Ag<sub>7</sub>Cu<sub>3</sub> [C2/m] by HSE06 -> calculated bandgap 0.00 eV
CaZn [P4/mmm] by optB88-vdW -> calculated bandgap 0.00 eV
AuGeRhS<sub>4</sub> [Imma] by r2SCAN -> calculated bandgap 0.72 eV
C40 TiSi2 [P6222], -1% biaxial strain in the (10-10) plane by HISS -> calculated bandgap 0.00 eV; vs measured: unstrained TiSi2 (ε): band gap 0 eV (metallic, no gap)
BiO<sub>6</sub>RuSr<sub>2</sub> [Fm-3m] by PBEsol -> calculated bandgap 0.00 eV
Mg2Sc3GaO8 [R-3m] by HSE06 -> calculated bandgap 5.46 eV
C<sub>6</sub>H<sub>8</sub>O<sub>5</sub> [P2/c] by HSE06+D3 -> calculated bandgap 4.11 eV
VRe [P21/m] by MVS -> calculated bandgap 0.00 eV
OTi<sub>6</sub> [P-31m], -1.2% biaxial strain in the (11-20) plane by r2SCAN -> calculated bandgap 0.00 eV
TiSi [P4/mmm] by HSE06 -> calculated bandgap 0.00 eV; vs measured: TiSi (Pnma): band gap 0 eV (metallic, no gap)
Cd<sub>2</sub>InSn [P2<sub>1</sub>/m] by HSE06 -> calculated bandgap 0.00 eV
chromium selenide bromide (CrSeBr) [C2/m] by HSE06 -> calculated bandgap 1.84 eV
Ag3VSe4 [P-43m] by PBEsol+DMFT -> calculated bandgap 0.40 eV
C<sub>6</sub>H<sub>8</sub>O<sub>2</sub> [C2/c], at 4 GPa by PBEsol+D3 -> calculated bandgap 2.25 eV
MgS<sub>2</sub>Zn [Pmc2<sub>1</sub>], -3.6% uniaxial strain along [010], other dimensions held by HSE06 -> calculated bandgap 3.88 eV
GePdTi [P-62m] by r2SCAN -> calculated bandgap 0.00 eV
strontium trisulfide (SrS<sub>3</sub>) [Aea2] by HSE06 -> calculated bandgap 2.20 eV
F<sub>6</sub>PtTl<sub>2</sub> [P-3m1] by r²SCANh -> calculated bandgap 3.54 eV
Ta3VCo2 [Fmm2], +1% uniaxial strain along [001] by HSE06 -> calculated bandgap 0.00 eV
BiBr<sub>2</sub>Ca<sub>8</sub>SbTe<sub>4</sub> [C222] by HSE06 -> calculated bandgap 1.19 eV
Ge3Si2C [Cm], at 3 GPa by r2SCAN -> calculated bandgap 0.00 eV
AlPt<sub>7</sub> [Fm-3m], at 2 GPa by HSE06 -> calculated bandgap 0.00 eV
cadmium metatantalate (CdTa<sub>2</sub>O<sub>6</sub>) [C2/m] by v2-sregTM -> calculated bandgap 4.03 eV
C<sub>4</sub>H<sub>4</sub>Cl<sub>2</sub> [P-1], at 4.5 GPa by sX-LDA -> calculated bandgap 2.64 eV